DFT results

Formula  Symmetry  System  Theory  Result
ZrReP  Pnma, #62  -  r2SCAN meta-GGA  bulk modulus B0 229 GPa
Sr2NiWO6  I4/m, #87  -  r2SCAN+U  net spin moment 0.00 μB/atom
Hf2Te  C2/m, #12  -  r2SCAN meta-GGA  net spin moment 0.00 μB/atom
TlSb  C2/m, #12  -  r2SCAN+rVV10  bulk modulus B0 26 GPa
Sr3ScCrO6  R-3c, #167  -  r2SCAN meta-GGA  volumetric mass density 5.11 g cm⁻³; energy relative to the most stable decomposition products -52 meV per atom; E_coh per atom 5.87 eV/atom
Cu4CdZnSi2S8  P-42m, #111  -  r2SCAN meta-GGA  bulk modulus B0 85 GPa
InGaAsP  R3m, #160  (11-20) facet  r2SCAN+rVV10  χ (semilocal DFT) 4.53 eV; semi-local DFT ionization potential (IP) 4.88 eV
Mg6PdIn3  P4/mmm, #123  -  r2SCAN+rVV10  volumetric mass density 4.76 g cm⁻³; energy relative to the most stable decomposition products 15 meV per atom; E_coh per atom 2.57 eV/atom; electronic DOS g(EF) 0.36 per eV per atom
Mg2TeSe  R3m, #160  As_Se  r2SCAN+rVV10, against HSE06's band edges  deepest defect level measured from the nearest band edge 1.11 eV; dopant acceptor level above the VBM 1.11 eV
Hf6CoBi2  P-62m  (11-20) surface, no spin  r2SCAN meta-GGA  specific surface energy 1.44 J/m²
LaTa2Sb(PO4)4(SO4)2  P1  -  HSE06 hybrid DFT  formation energy per atom -2.28 eV/atom
LiMgPdSn  F-43m, #216  -  r2SCAN meta-GGA  formation energy per atom -0.60 eV/atom
YCoNi  Imma  -  r2SCAN meta-GGA  formation energy per atom -0.21 eV/atom
YSc3O6  P21/m  -  HSE06 hybrid DFT  calculated direct gap Eg^dir 4.27 eV
rock-salt TlCl  Fm-3m  -  the study of doping limits (r2SCAN+rVV10, against HSE06's band edges)  p-type doping limit above the VBM 0.03 eV
W7TeO24  P1, #1  -  r2SCAN meta-GGA  shear modulus G 55 GPa; E-modulus 123 GPa